DFT results

Cl on O's site in amorphous InGaZnO4 (cooled at 3 K/ps) (at an O site originally bonded to Ga at 1.87 Å, Zn at 2.06 Å, In at 2.12 Å) was studied in r2SCAN meta-GGA (remark: a learned potential made the glass; not checked against measurements; one site in one model), where its incorporation energy of ½Cl2 into the O vacancy (initial charge 0, final charge +1, Fermi energy at the CBM, negative if exothermic) equals -2.82 eV and its incorporation energy of ½Cl2 into the O vacancy (initial charge +2, final charge +1, Fermi energy at the CBM, negative if exothermic) equals -2.56 eV.

one F atom replacing one O atom in amorphous In-Ga-Zn oxide (In:Ga:Zn atomic ratio 3:2:1) (O site originally coordinated by three In atoms at 2.08, 2.13 and 2.27 Å) was studied in DD-PBE0 (remark: a learned potential made the glass; not checked against measurements; one site in one model), where its incorporation energy of ½F2 into the O vacancy (initial charge 0, final charge +1, Fermi energy at the CBM, negative if exothermic) equals -3.88 eV and its incorporation energy of ½F2 into the O vacancy (initial charge +2, final charge +1, Fermi energy at the CBM, negative if exothermic) equals -5.18 eV.

the O-site Cl dopant in a-In2O3 (at an O position whose bonds to In were 2.05, 2.11, 2.20 and 2.23 Å long before the defect was created) was studied in HSE06 (relaxed in HSE06) (remark: a learned potential made the glass; not checked against measurements; one site in one model), where its incorporation energy of ½Cl2 into the O vacancy (initial charge 0, final charge +1, Fermi energy at the CBM, negative if exothermic) equals -1.27 eV and its incorporation energy of ½Cl2 into the O vacancy (initial charge +2, final charge +1, Fermi energy at the CBM, negative if exothermic) equals -1.08 eV.

Within HSE06 hybrid DFT, one F atom replacing one O atom in amorphous In-Ga-Zn oxide (In:Ga:Zn atomic ratio 1:1:2) (O site originally coordinated by three Zn (1.93, 2.01, 2.11 Å) and one In (2.08 Å)) (remark: a learned potential made the glass; not checked against measurements; one site in one model) is found to have an incorporation energy of ½F2 into the O vacancy (initial charge 0, final charge +1, Fermi energy at the CBM, negative if exothermic) of -3.55 eV and an incorporation energy of ½F2 into the O vacancy (initial charge +2, final charge +1, Fermi energy at the CBM, negative if exothermic) of -4.39 eV.

one Cl atom replacing one O atom in amorphous In-Ga-Zn oxide (In:Ga:Zn atomic ratio 4:1:1) (O site, original bond lengths 2.02 Å (Zn) and 2.16, 2.16, 2.39 Å (In)) was studied in DD-PBE0 (remark: a learned potential made the glass; not checked against measurements; one site in one model), where its incorporation energy of ½Cl2 into the O vacancy (initial charge 0, final charge +1, Fermi energy at the CBM, negative if exothermic) equals -2.13 eV and its incorporation energy of ½Cl2 into the O vacancy (initial charge +2, final charge +1, Fermi energy at the CBM, negative if exothermic) equals -2.28 eV.

one F atom replacing one O atom in amorphous In-Ga-Zn oxide (In:Ga:Zn atomic ratio 4:2:3) (oxygen site, original nearest neighbors: Ga 1.80 Å, Zn 1.89 Å, In 2.14 Å) was studied in HSE06 (relaxed in HSE06) (remark: a learned potential made the glass; not checked against measurements; one site in one model), where its incorporation energy of ½F2 into the O vacancy (initial charge 0, final charge +1, Fermi energy at the CBM, negative if exothermic) equals -4.04 eV.

Within r2SCAN meta-GGA, one F atom replacing one O atom in amorphous In-Ga-Zn oxide (In:Ga:Zn atomic ratio 5:1:3) (mean of the values at the individual sites) (remark: a learned potential made the glass; not checked against measurements; the sites that gave a value needn't be typical) is found to have an incorporation energy of ½F2 into the O vacancy (initial charge 0, final charge +1, Fermi energy at the CBM, negative if exothermic) of -5.08 eV and an incorporation energy of ½F2 into the O vacancy (initial charge +2, final charge +1, Fermi energy at the CBM, negative if exothermic) of -4.10 eV.

Within r2SCAN meta-GGA, the N_O defect in a-In-Zn-O (In/Zn = 1/3) (mean of the values at the individual sites) (remark: a learned potential made the glass; not checked against measurements, and a related check on crystals missed; the sites that gave a value needn't be typical) is found to have an incorporation energy of ½N2 into the O vacancy (initial charge 0, final charge -1, Fermi energy at the CBM, negative if exothermic) of 0.60 eV and an incorporation energy of ½N2 into the O vacancy (initial charge +2, final charge -1, Fermi energy at the CBM, negative if exothermic) of 1.42 eV.

N on O's site in amorphous In-Ga-Zn oxide (In:Ga:Zn = 2:1:3) (at an O site originally bonded to In at 2.05 Å, Zn at 2.16 Å, In at 2.28 Å, In at 2.29 Å) was studied in HSE06 (relaxed in HSE06) (remark: a learned potential made the glass; not checked against measurements, and a related check on crystals missed; one site in one model), where its incorporation energy of ½N2 into the O vacancy (initial charge 0, final charge -1, Fermi energy at the CBM, negative if exothermic) equals 1.20 eV and its incorporation energy of ½N2 into the O vacancy (initial charge +2, final charge -1, Fermi energy at the CBM, negative if exothermic) equals 1.76 eV.

Within DD-PBE0, one N atom replacing one O atom in amorphous In-Ga-Zn oxide (In:Ga:Zn atomic ratio 3:1:1) (site: O, original bond lengths: O–Zn 2.00 and 2.06 Å, O–In 2.12 and 2.21 Å) (remark: a learned potential made the glass; not checked against measurements, and a related check on crystals missed; one site in one model) is found to have an incorporation energy of ½N2 into the O vacancy (initial charge 0, final charge -1, Fermi energy at the CBM, negative if exothermic) of -0.01 eV and an incorporation energy of ½N2 into the O vacancy (initial charge +2, final charge -1, Fermi energy at the CBM, negative if exothermic) of -0.25 eV.

the N_O defect in a-In-Zn-O (In/Zn = 2/1) (at an O site originally bonded to Zn at 1.87 Å, In at 2.04 Å, Zn at 2.05 Å) was studied in HISS (remark: a learned potential made the glass; not checked against measurements, and a related check on crystals missed; one site in one model), where its incorporation energy of ½N2 into the O vacancy (initial charge 0, final charge -1, Fermi energy at the CBM, negative if exothermic) equals 1.47 eV and its incorporation energy of ½N2 into the O vacancy (initial charge +2, final charge -1, Fermi energy at the CBM, negative if exothermic) equals -0.20 eV.

the N_O defect in a-Ga-Zn-O (Ga/Zn = 1/5) (mean over 4 sites with 4 Zn around the replaced O) was studied in HSE06 hybrid DFT (remark: a learned potential made the glass; not checked against measurements, and a related check on crystals missed), where its incorporation energy of ½N2 into the O vacancy (initial charge 0, final charge -1, Fermi energy at the CBM, negative if exothermic) equals 0.18 eV and its incorporation energy of ½N2 into the O vacancy (initial charge +2, final charge -1, Fermi energy at the CBM, negative if exothermic) equals -0.82 eV.

one N atom replacing one O atom in amorphous In-Ga-Zn oxide (In:Ga:Zn atomic ratio 2:1:2) (O site, original bond lengths 1.82 Å (Ga) and 2.17, 2.27, 2.31 Å (In)) was studied in HSE06 hybrid DFT (remark: a learned potential made the glass; not checked against measurements, and a related check on crystals missed; one site in one model), where its incorporation energy of ½N2 into the O vacancy (initial charge 0, final charge -1, Fermi energy at the CBM, negative if exothermic) equals -0.28 eV and its incorporation energy of ½N2 into the O vacancy (initial charge +2, final charge -1, Fermi energy at the CBM, negative if exothermic) equals -0.29 eV.

the N_O defect in a-Ga-Zn-O (Ga/Zn = 2/1) (first coordination shell of the O site before defect formation: Ga 1.94 Å, Zn 1.97 Å, Zn 1.98 Å, Ga 2.13 Å) was studied in HISS (remark: a learned potential made the glass; not checked against measurements, and a related check on crystals missed; one site in one model), where its incorporation energy of ½N2 into the O vacancy (initial charge 0, final charge -1, Fermi energy at the CBM, negative if exothermic) equals -1.87 eV and its incorporation energy of ½N2 into the O vacancy (initial charge +2, final charge -1, Fermi energy at the CBM, negative if exothermic) equals -3.24 eV.

Within HSE06 hybrid DFT, one F atom replacing one O atom in amorphous In-Ga-Zn oxide (In:Ga:Zn atomic ratio 10:1:1) (O site originally coordinated by Ga (1.84 Å) and two In (2.04 and 2.14 Å)) (remark: a learned potential made the glass; not checked against measurements; one site in one model) is found to have an incorporation energy of ½F2 into the O vacancy (initial charge 0, final charge +1, Fermi energy at the CBM, negative if exothermic) of -4.00 eV and an incorporation energy of ½F2 into the O vacancy (initial charge +2, final charge +1, Fermi energy at the CBM, negative if exothermic) of -3.88 eV.

the Cl_O defect in a-In-Zn-O (In/Zn = 5/1) (at an O site originally bonded to Zn at 2.04 Å, In at 2.27 Å, In at 2.32 Å, In at 2.43 Å, In at 2.53 Å) was studied in DD-PBE0 (remark: a learned potential made the glass; not checked against measurements; one site in one model), where its incorporation energy of ½Cl2 into the O vacancy (initial charge +2, final charge +1, Fermi energy at the CBM, negative if exothermic) equals -1.67 eV.

the N_O defect in a-In-Ga-O (In/Ga = 1/1) (at the oxygen site bound to gallium at 1.84 and 1.84 Å and to indium at 2.18 Å before defect formation) was studied in r2SCAN meta-GGA (remark: a learned potential made the glass; not checked against measurements, and a related check on crystals missed; one site in one model), where its incorporation energy of ½N2 into the O vacancy (initial charge 0, final charge -1, Fermi energy at the CBM, negative if exothermic) equals 0.25 eV and its incorporation energy of ½N2 into the O vacancy (initial charge +2, final charge -1, Fermi energy at the CBM, negative if exothermic) equals 0.75 eV.

Within HSE06 hybrid DFT, the Cl_O defect in a-In-Ga-O (In/Ga = 1/2) (at the oxygen site bound to gallium at 1.84 and 1.88 Å and to indium at 2.17 Å before defect formation) (remark: a learned potential made the glass; not checked against measurements; one site in one model) is found to have an incorporation energy of ½Cl2 into the O vacancy (initial charge 0, final charge +1, Fermi energy at the CBM, negative if exothermic) of -1.94 eV and an incorporation energy of ½Cl2 into the O vacancy (initial charge +2, final charge +1, Fermi energy at the CBM, negative if exothermic) of -0.59 eV.

F on O's site in amorphous Ga-Zn oxide (Ga:Zn = 5:1) (at an O site originally bonded to Ga at 1.83 Å, Ga at 1.84 Å, Ga at 1.92 Å) was studied in r2SCAN meta-GGA (remark: a learned potential made the glass; not checked against measurements; one site in one model), where its incorporation energy of ½F2 into the O vacancy (initial charge 0, final charge +1, Fermi energy at the CBM, negative if exothermic) equals -2.94 eV and its incorporation energy of ½F2 into the O vacancy (initial charge +2, final charge +1, Fermi energy at the CBM, negative if exothermic) equals -4.94 eV.

the N_O defect in a-Ga-Zn-O (Ga/Zn = 1/2) (O site, original bond lengths 1.85 Å (Ga) and 1.97, 2.02, 2.12 Å (Zn)) was studied in HISS (remark: a learned potential made the glass; not checked against measurements, and a related check on crystals missed; one site in one model), where its incorporation energy of ½N2 into the O vacancy (initial charge 0, final charge -1, Fermi energy at the CBM, negative if exothermic) equals -0.10 eV and its incorporation energy of ½N2 into the O vacancy (initial charge +2, final charge -1, Fermi energy at the CBM, negative if exothermic) equals -1.53 eV.

Within r2SCAN meta-GGA, the Cl_O defect in a-In-Ga-O (In/Ga = 2/1) (at an O position whose bonds to In were 2.08, 2.14, 2.15 and 2.40 Å long before the defect was created) (remark: a learned potential made the glass; not checked against measurements; one site in one model) is found to have an incorporation energy of ½Cl2 into the O vacancy (initial charge 0, final charge +1, Fermi energy at the CBM, negative if exothermic) of -1.53 eV and an incorporation energy of ½Cl2 into the O vacancy (initial charge +2, final charge +1, Fermi energy at the CBM, negative if exothermic) of -0.84 eV.

Within DD-PBE0, N on O's site in amorphous In-Ga oxide (In:Ga = 3:1) (mean over sites) (remark: a learned potential made the glass; not checked against measurements, and a related check on crystals missed; the sites that gave a value needn't be typical) is found to have an incorporation energy of ½N2 into the O vacancy (initial charge 0, final charge -1, Fermi energy at the CBM, negative if exothermic) of 0.13 eV.

one F atom replacing one O atom in amorphous In-Ga-Zn oxide (In:Ga:Zn atomic ratio 1:4:1) (local environment of the original O: Zn–O 1.96 and 1.98 Å, Ga–O 2.02 Å, In–O 2.17 Å) was studied in HSE06 hybrid DFT (remark: a learned potential made the glass; not checked against measurements; one site in one model), where its incorporation energy of ½F2 into the O vacancy (initial charge 0, final charge +1, Fermi energy at the CBM, negative if exothermic) equals -4.37 eV and its incorporation energy of ½F2 into the O vacancy (initial charge +2, final charge +1, Fermi energy at the CBM, negative if exothermic) equals -4.72 eV.

Within HSE06 (relaxed in HSE06), the N_O defect in a-In-Ga-O (In/Ga = 1/5) (at an O position whose bonds to Ga were 1.89, 1.93, 2.06 and 2.28 Å long before the defect was created) (remark: a learned potential made the glass; not checked against measurements, and a related check on crystals missed; one site in one model) is found to have an incorporation energy of ½N2 into the O vacancy (initial charge 0, final charge -1, Fermi energy at the CBM, negative if exothermic) of -0.15 eV and an incorporation energy of ½N2 into the O vacancy (initial charge +2, final charge -1, Fermi energy at the CBM, negative if exothermic) of 0.07 eV.

Cl on O's site in amorphous In-Ga-Zn oxide (In:Ga:Zn = 2:1:1) (at an O site originally bonded to Ga at 1.84 Å, Zn at 1.86 Å, In at 2.14 Å) was studied in HSE06 hybrid DFT (remark: a learned potential made the glass; not checked against measurements; one site in one model; includes a lasting rearrangement of the glass), where its incorporation energy of ½Cl2 into the O vacancy (initial charge 0, final charge +1, Fermi energy at the CBM, negative if exothermic) equals -2.31 eV and its incorporation energy of ½Cl2 into the O vacancy (initial charge +2, final charge +1, Fermi energy at the CBM, negative if exothermic) equals -1.81 eV.

the N_O defect in a-In-Zn-O (In/Zn = 1/1) (O site originally coordinated by Zn (1.95 Å) and two In (2.05 and 2.11 Å)) was studied in r2SCAN meta-GGA (remark: a learned potential made the glass; not checked against measurements, and a related check on crystals missed; one site in one model), where its incorporation energy of ½N2 into the O vacancy (initial charge 0, final charge -1, Fermi energy at the CBM, negative if exothermic) equals 0.81 eV and its incorporation energy of ½N2 into the O vacancy (initial charge +2, final charge -1, Fermi energy at the CBM, negative if exothermic) equals 1.31 eV.

Within HISS, one F atom replacing one O atom in amorphous In-Ga-Zn oxide (In:Ga:Zn atomic ratio 1:2:1) (at the oxygen site bound to zinc at 1.87 and 1.91 Å and to indium at 1.99 Å before defect formation) (remark: a learned potential made the glass; not checked against measurements; one site in one model) is found to have an incorporation energy of ½F2 into the O vacancy (initial charge 0, final charge +1, Fermi energy at the CBM, negative if exothermic) of -3.53 eV and an incorporation energy of ½F2 into the O vacancy (initial charge +2, final charge +1, Fermi energy at the CBM, negative if exothermic) of -5.30 eV.

Within HISS, the N_O defect in a-In-Zn-O (In/Zn = 1/5) (mean of the values at the individual sites) (remark: a learned potential made the glass; not checked against measurements, and a related check on crystals missed; the sites that gave a value needn't be typical) is found to have an incorporation energy of ½N2 into the O vacancy (initial charge 0, final charge -1, Fermi energy at the CBM, negative if exothermic) of 0.04 eV and an incorporation energy of ½N2 into the O vacancy (initial charge +2, final charge -1, Fermi energy at the CBM, negative if exothermic) of -0.18 eV.

one F atom replacing one O atom in amorphous In-Ga-Zn oxide (In:Ga:Zn atomic ratio 5:1:6) (at an O position whose bonds to In were 1.99, 2.19, 2.20 and 2.24 Å long before the defect was created) was studied in HSE06 hybrid DFT (remark: a learned potential made the glass; not checked against measurements; one site in one model), where its incorporation energy of ½F2 into the O vacancy (initial charge 0, final charge +1, Fermi energy at the CBM, negative if exothermic) equals -3.30 eV and its incorporation energy of ½F2 into the O vacancy (initial charge +2, final charge +1, Fermi energy at the CBM, negative if exothermic) equals -3.26 eV.

Within r2SCAN meta-GGA, F on O's site in amorphous Ga2O3 (at an O site originally bonded to Ga at 1.81 Å, Ga at 1.89 Å, Ga at 1.90 Å) (remark: a learned potential made the glass; not checked against measurements; one site in one model) is found to have an incorporation energy of ½F2 into the O vacancy (initial charge 0, final charge +1, Fermi energy at the CBM, negative if exothermic) of -3.67 eV and an incorporation energy of ½F2 into the O vacancy (initial charge +2, final charge +1, Fermi energy at the CBM, negative if exothermic) of -6.17 eV.